Simulation summary

Q: What does r²SCAN give for orthorhombic IrRhGe2 in #31?
A: The permittivity at 633 nm (ε1) is 10 and the permittivity at 633 nm (ε2) is 17.

Q: What does r²SCAN give for the 99Ru Mössbauer resonance in tetragonal ZnRu2Hf3 in #123?
A: The isomer shift against Ru metal (Ru) is -0.04 mm/s, the quadrupole coupling (Ru) is -0.07 mm/s, the field gradient Vzz (Ru) is -0.85 ×10²¹ V/m² and the field gradient's asymmetry (Ru) is 0.00.

Task: estimate the r²SCAN result for orthorhombic IrY2P in #38.
Answer: states at the Fermi level per eV per atom of its element (Y 4d) 0.21, states at the Fermi level per eV per atom of its element (Ir 5d) 0.44 and states at the Fermi level per eV per atom of its element (P 3p) 0.25

Q: What does r²SCAN+rVV10 give for cubic La3SrSb3 in #198?
A: The sizes of spin moments (with spin-orbit coupling, La) is 0.25 μB and the net spin moment (with spin-orbit coupling) is 1.85 μB per formula unit.

Q: What does r²SCAN + SOC give for triclinic CuPt2Ni7 in #2?
A: The magnetic anisotropy constant is 4.79 MJ/m³, the magnetic anisotropy energy is 0.50 meV per magnetic atom, the magnetic anisotropy field is 21 T, the magnetic hardness parameter is 4.23, the bound on the energy product is 67 kJ/m³ and the spin magnetisation is 0.58 T.

Task: estimate the r²SCAN+rVV10 result for orthorhombic C5H2AgN5 in #33.
Answer: field gradient Vzz (Ag) -15.9 ×10²¹ V/m² and field gradient's asymmetry (Ag) 0.60

Q: What does r²SCAN give for hexagonal GaAuSc in #187?
A: The states at the Fermi level per eV per atom of its element (Sc 3d) is 0.56, the states at the Fermi level per eV per atom of its element (Au 5d) is 0.049, the states at the Fermi level per eV per atom of its element (Ga 4s) is 0.017 and the states at the Fermi level per eV per atom of its element (Ga 4p) is 0.13.

Q: What does r²SCAN give for monoclinic Np2CaSr3N6 in #12?
A: The electron effective mass is 0.79 electron masses.

Q: What does r²SCAN give for rhombohedral Cu2CaSi in #160?
A: The states at the Fermi level per eV per atom of its element (Ca 3d) is 0.58, the states at the Fermi level per eV per atom of its element (Cu 3d) is 0.090 and the states at the Fermi level per eV per atom of its element (Si 3p) is 0.34.

Task: estimate the r²SCAN shifted to the HSE06 gap result for monoclinic SnLiCsO3 in #11.
Answer: onset of direct absorption at 1 per μm 4.34 eV, calculated onset above band gap 0.24 eV, onset of direct absorption at 10 per μm 5.18 eV, direct absorption at 589 nm 0.00 per μm and efficiency of an ideal solar cell 0.5 μm thick by direct absorption 0.0 %

Task: estimate the r²SCAN result for beta-Al2Ca3N4.
Answer: field gradient Vzz (Al) 1.42 ×10²¹ V/m², field gradient's asymmetry (Al) 0.52, quadrupole coupling size (Al) 5.02 MHz and highest NQR line (Al) 1.44 MHz

Task: estimate the r²SCAN+rVV10 shifted to the HSE06 gap result for monoclinic Y2LiNaTe4 in #10.
Answer: refractive index at 589 nm (perpendicular to the ab plane) 2.82, refractive index at 589 nm (along b) 3.09 and refractive index at 589 nm (along a) 3.09

Task: estimate the HSE06 result for orthorhombic Ga2CaS4 in #70.
Answer: calculated band gap 4.0 eV
When it is measured, the band gap is 4.2 eV (orthorhombic).

Q: What does r²SCAN give for rhombohedral Ag3Mg4 in #148?
A: The wavelength (dip in reflectance) is 740 nm and the reflectance (dip in reflectance) is 65 %.

Q: What does r²SCAN+rVV10 give for rhombohedral Bi3Y8SbTe4 in #166?
A: The states at Fermi level with spin-orbit coupling is 0.39 per eV per atom.

Q: What does r²SCAN give for cubic Rh12FeB6 in #204?
A: The formation energy is -0.3 eV per atom.

Task: estimate the r²SCAN result for AgMn4Se8 in F-43m.
Answer: plasma frequency 2.15 eV, rms Fermi velocity 3.11 ×10⁵ m/s, resistivity times mean free path 35.9 ×10⁻¹⁶ Ω m² and spin polarisation of current 100 %

Q: What does r²SCAN give for Y3IrGa3Sn2 in P-62m?
A: The resistivity times mean free path along worst axis is 37.1 ×10⁻¹⁶ Ω m².

Task: estimate the r²SCAN result for SrTiPt2Zn in I-4m2.
Answer: resistivity times mean free path along worst axis 25.5 ×10⁻¹⁶ Ω m²

Q: What does HSE06 give for monoclinic PaNiCaS4 in #11?
A: The calculated band gap with spin-orbit coupling is 0.00 eV.

Q: What does r²SCAN+rVV10 give for monoclinic Co2TeSe3 in #12?
A: The electrons per atom (filled shells, Se 4p) is 4.3 and the band centre from the Fermi level (filled shells, Se 4p) is -3.52 eV.

Task: estimate the r²SCAN+rVV10 result for monoclinic Bi2La6As3Te in #12.
Answer: plasma frequency 2.61 eV, rms Fermi velocity 5.96 ×10⁵ m/s, resistivity times mean free path 43.6 ×10⁻¹⁶ Ω m², lowest plasma frequency 2.44 eV, highest plasma frequency 2.73 eV and resistivity times mean free path along best axis 39.6 ×10⁻¹⁶ Ω m²

Q: What does r²SCAN give for orthorhombic Ag5Ca6Sb in #71?
A: The reflectance (450 nm) is 51 %, the reflectance (550 nm) is 53 %, the reflectance (633 nm) is 54 % and the reflectance (650 nm) is 54 %.

Task: estimate the r²SCAN result for orthorhombic Zn5MnHf6 in #71.
Answer: permittivity at 633 nm (ε1) 6.7 and permittivity at 633 nm (ε2) 27